Simulation summary

Compound	System	Theory	Remark	H binding energy relative to interstitial H 5.8 Å into a-Al₂O₃, positive if bound, EF at the VBM of a-In₃GaZn₂O₈ [eV]	Eb (positive if bound) vs. interstitial H 5.8 Å into amorphous Al₂O₃, EF at the conduction band minimum of amorphous In₃GaZn₂O₈ [eV]
O vacancy with added H near the amorphous Al₂O₃/amorphous In₃GaZn₂O₈ interface	in the amorphous Al₂O₃, 5.2 Å away from interface 1	HSE06	one site in one model; a nearby site is lower; a lower state of another sort isn't counted; a lower structure may be missing; the passivant doesn't stay bonded at the defect; includes a wider rearrangement of the stack; not checked against measurements	1.00	1.00